DFT results

Compound & Space group & Theory & Result \\
\hline
Sr2Au3Al5 & Ibam, orthorhombic & r2SCAN & unscreened free-electron (Drude) plasma energy 4.36 eV; smallest eigenvalue of the unscreened plasma frequency tensor 4.00 eV; energy of the lowest-lying plasmon 12.13 eV; −ε1/ε2 at 633 nm 0.51; total solar absorptance of an opaque surface 34 %; VLT (10 nm film) 31 % \\
NdAu2Al2 & P4/nmm, tetragonal & r2SCAN & shear modulus 43.3 GPa; Young's modulus 115 GPa; lateral contraction ratio ν 0.32; theoretical density 9.75 g/cc; K 109 GPa; AU 0.29 \\
ZnSiF6 & R-3 & r2SCAN & electric field gradient Vzz at Zn -0.46 ×10²¹ V/m²; quadrupole asymmetry parameter for zinc 0.00; size of the Zn NMR quadrupolar coupling CQ 1.35 MHz; highest-frequency Zn NQR line 0.405 MHz; electric field gradient Vzz at Si -0.099 ×10²¹ V/m²; quadrupole asymmetry parameter for silicon 0.00 \\
ScPtZn3 & P21/m, monoclinic & r2SCAN & spectral width of the indefinite-permittivity range 0.00 eV; average interband ε₂ between 800 and 2500 nm 40 \\
HfTi2IrAu2Al3 & Amm2, orthorhombic & r2SCAN & ΔEf -0.72 eV per atom \\
CaPtAu & Imma, orthorhombic & r2SCAN & ΔEf -0.84 eV per atom \\
Np3Te4 & I-43d, cubic & r2SCAN+rVV10 & magnetization M 1.86 μ_B/atom \\
ScSi & Cmcm & r2SCAN & ħω_p 3.30 eV; root-mean-square Fermi velocity 4.02 ×10⁵ m/s; product of electrical resistivity ρ and carrier mean free path λ 19.5 ×10⁻¹⁶ Ω m²; ωp,min 2.86 eV; maximum plasma frequency 3.89 eV; figure of merit ρλ along the optimal transport axis 15.1 ×10⁻¹⁶ Ω m² \\
CsLiPuTe3 & Cmcm, orthorhombic & r2SCAN+rVV10 & n-type DOS effective mass 7.2 m_0; effective density of states at the conduction band edge at room temperature 4.9e+20 cm⁻³; splitting between the lowest CB and the next like-spin CB 0.00 eV; effective mass of a hole (m*h) 2.0 m_0; hole density-of-states effective mass 3.0 m_0; effective valence band density of states (300 K) 1.3e+20 cm⁻³ \\
half-Heusler TaIrGe & - & r2SCAN & B0 216 GPa \\
BaLaMnSe4 & Cmcm, orthorhombic & r2SCAN+rVV10 & theoretical insulating-spin bandgap 0.87 eV \\
MnPt7Ge2Bi2 & I4/mmm, tetragonal & r2SCAN & B0 133 GPa \\
C12H6Br4 & C2/c, monoclinic & r2SCAN+rVV10 shifted to the HSE06 gap & optical absorption edge at 1 μm⁻¹ (direct transitions only) 4.05 eV; theoretical E_onset − Eg 0.07 eV; optical absorption edge at 10 μm⁻¹ (direct transitions only) 4.20 eV; direct contribution to the absorption coefficient at 589 nm 0.00 per μm; theoretical maximum power conversion efficiency of a 0.5 μm thick solar cell from direct absorption 0.0 % \\
YRu6As4 & P-6m2 & r2SCAN & ħω_p 2.89 eV; root-mean-square Fermi velocity 3.39 ×10⁵ m/s; product of electrical resistivity ρ and carrier mean free path λ 21.5 ×10⁻¹⁶ Ω m²; ωp,min 2.26 eV; maximum plasma frequency 3.86 eV; figure of merit ρλ along the optimal transport axis 11.8 ×10⁻¹⁶ Ω m² \\
C24H26N4O4 & P-1, triclinic & r2SCAN+rVV10 shifted to the HSE06 gap & n(589 nm) at 50° from c 1.53; refractive index at 589 nm for light polarized at 31° to b 1.86; refractive index at 589 nm nearly normal to the bc plane 2.27 \\
HfCuAgZn & F-43m & r2SCAN & average volume per atom 15.9 Å³ per atom \\
Na3TiF8 & Cmcm, orthorhombic & r2SCAN shifted to the HSE06 gap & n (E ∥ a, λ = 589 nm) 1.44; n (E ∥ b, λ = 589 nm) 1.59; refractive index along the c axis at 589 nm 1.43 \\
Pd7Cu2Au3 & Fmmm, orthorhombic & r2SCAN & spectral width of the indefinite-permittivity range 0.00 eV; average interband ε₂ between 800 and 2500 nm 37 \\
FePtAl2 & Fm-3m, cubic & r2SCAN & ΔEf -0.69 eV per atom \\
AgAu7 & Fm-3m & r2SCAN & elastic stiffness constant C11 163 GPa; elastic stiffness constant C12 140 GPa; elastic stiffness constant C44 31.9 GPa \\
Ba3AlSe4Cl & Pnma, orthorhombic & r2SCAN+rVV10 & electric field gradient Vzz at Al -0.83 ×10²¹ V/m²; quadrupole asymmetry parameter for aluminum 0.37; size of the Al NMR quadrupolar coupling CQ 2.96 MHz; highest-frequency Al NQR line 0.864 MHz; electric field gradient Vzz at Cl -2.50 ×10²¹ V/m²; quadrupole asymmetry parameter for chlorine 0.88 \\
YMnGe & P4/nmm, tetragonal & r2SCAN & per-atom electron population of the occupied Ge(4p) states 3.5; occupied Ge 4p band center relative to the Fermi level -2.84 eV \\
Sr6Rh2Au & P-31m, trigonal & r2SCAN & Bader volume averaged over Sr sites 28.7 Å³; Bader volume averaged over Rh sites 52.9 Å³; Bader volume averaged over Au sites 63.1 Å³ \\
La3SnO & Cmmm, orthorhombic & r2SCAN+rVV10 & average partial charge on lanthanum by Bader partitioning 1.07 e; average partial charge on tin by Bader partitioning -1.77 e; average partial charge on oxygen by Bader partitioning -1.45 e \\